DFT results

Q: What does r2SCAN give for orthorhombic Zn4Si2O7(OH)2·H2O in No. 44?
A: The computed smallest valence-to-conduction band separation at the same k-point is 4.02 eV.

Q: What does derived from AMSET without the carriers' screening of phonons (r²SCAN's bands fitted to HSE06's, with spin-orbit coupling), and from the phonons' Boltzmann equation (r²SCAN) give for tetragonal AlCuTe4Zn2 in No. 121?
A: The dimensionless figure of merit at 900 K, optimized over hole concentration, with the phonon thermal conductivity scaled from 300 K is 0.48.

Q: What does r2SCAN give for cubic SnTaTi2 in No. 225?
A: The bulk modulus B0 is 133 GPa.

Task: estimate the r2SCAN result for LuPtF7 in P21/c.
Answer: shear modulus 36 GPa and elastic modulus 90 GPa

Q: What does HSE06 give for cubic BaLa2O4 in No. 227?
A: The computed bandgap energy is 4.84 eV.

Q: What does AMSET without the carriers' screening of phonons (r²SCAN's bands fitted to HSE06's, with spin-orbit coupling) give for rhombohedral Ge4SeSnTe4 in No. 160 (temperature: 600, bands: hse06, carriers: holes, doping: 19)?
A: The polar optical phonon scattering rate of holes in the pure crystal at 600 K is 34.7 per ps and the S (AMSET, p = 10¹⁹ cm⁻³, T = 600 K) is 331 μV/K.

Q: What does r2SCAN give for orthorhombic FeMg5Rh6 in No. 71?
A: The site magnetic moment (max.) is 3.45 μB, the μ0M is 0.00 T, the absolute value of the spin polarization at EF is 0.00 % and the lowest energy among non-FM spin configurations, referenced to FM is -48 meV per magnetic atom.

Task: estimate the r2SCAN result for orthorhombic BaN8OSi6 in No. 44 (gap: HSE06, wavelength: 589, thickness: 500).
Answer: computed EP at the smallest direct gap 0.19 eV